Crystal, Case, Functional, Remark, Result
amorphous SiO₂ with 1.4 free OH per nm², "ligand transfer O* + PF5 → O-PF4* + F*, which hands F to a top Si atom (originally bonded to 4 O), 1.45 nm² surface cell", HSE06-D3(BJ)//r2SCAN+rVV10, "not checked against measurements; one patch of a glass that a learned potential made; the site is in a strained three-membered ring; the surface is metastable, as it has a lower form", initial-state adsorption energy E_ads (negative values indicate binding) -0.53 eV
(111) surface of germanium with every outermost atom terminated by a single hydrogen atom, "etch step (*Ge)3GeCl + Cl2(g) → (*Ge)2GeCl2 + *GeCl (Cl2 breaking the Ge-Ge back bond), 1.25 nm² surface cell", HSE06-D3(BJ)//r2SCAN+rVV10, not checked against measurements, binding energy of the reactant to the surface (negative if bound) -0.28 eV